Calculated properties

transition-state theory on optB88-vdW//r²SCAN+rVV10 run on Si(100)-(2×1) surface with one OH and one H per dimer and all OH groups aligned on one side of the row, reaction OH* + aniline → NHPh* + H2O, surface cell area 1.18 nm², p = 10 Pa (remark: not checked against measurements; with estimated vibrations) finished: Arrhenius activation energy of desorption of the gaseous product (250 °C) = 0.60 eV, log10 of the rate constant of desorption of the gaseous product in s⁻¹ (250 °C) = 10.9
B2GP-PLYP-D3(BJ)//ωB97X-D3(BJ) run on the gas-phase dissociative ionization e⁻ + HfF4(CO) → HfF3(CO) + F⁺ + 2 e⁻ (remark: not checked against measurements) finished: thermochemical threshold energy at 0 K = 23.99 eV
HSE06-D3(BJ)//r²SCAN+rVV10 run on H-covered 4H-SiC(000-1) with bilayer steps, apart from the reacting sites, reaction Al(CH3)3(g) → Al(CH3)2* + CH3* (dissociative adsorption; Al(CH3)2 goes to the C atom and CH3 to the Si atom) at an atom of a step's edge and a top atom bonded to it (bare Si and bare C), 2.62 nm² simulation cell (remark: not checked against measurements) finished: adsorption energy before reaction (negative if bound) = -1.81 eV, reaction energy (from the separated reactants to the product) = -3.51 eV
r²SCAN with semicore states run on amorphous InGaZnO4 cooled from the melt at 3 K/ps, Zn atom (bonded to 4 O at 1.93 to 2.00 Å), no defects, quench #4 (remark: such values missed their lab check; a learned potential made the glass) finished: quadrupole coupling C_Q of ⁶⁷Zn = -20.5 MHz
r2SCAN run on aluminum at a Σ3 (110) twist grain boundary in body-centered cubic molybdenum, dopant on Mo site, 2.37 dopant atoms/nm² (remark: the solute's site lies off the boundary plane) finished: shortest Al-Mo distance = 2.70 Å, Bader charge of the Al solute = 1.02 e, expansion normal to the boundary, relative to the clean one = -0.02 Å
r2SCAN run on Zr-doped SnO2 (P42/mnm, 3.12% of Sn sites substituted, 8.6×10²⁰ cm⁻³), neutral dopants on a regular lattice, r2SCAN cell of the dopant-free crystal (remark: not checked against measurements) finished: mean linear lattice strain if the cell were freed = 0.074 %, lattice strain along c if the cell were freed = 0.067 %, lattice strain perpendicular to c if the cell were freed = 0.078 %, linear lattice strain per dopant density = 0.86 Å³, calculated change in the band gap from the dopants' lattice strain alone = -0.026 eV
ωB97M-V//ωB97X-D3(BJ) run on gas-phase Cl-loss channel [LuOCl]⁺ → [LuO]⁺ + Cl (remark: not checked against measurements) finished: dissociation energy at 0 K = 2.63 eV
r²SCAN+rVV10 run on Ti-substituted Pca2₁ Hf0.5Zr0.5O2, 6.25% of cation sites, (001) film, -1% biaxial strain, Hf15Zr15Ti2O64 SQS cell, homogeneous polarization switching via Pbcm with O crossing the cation planes finished: mean travel of the anions relative to the cations = 0.682 Å, effective charge of an anion over its travel = -2.00 e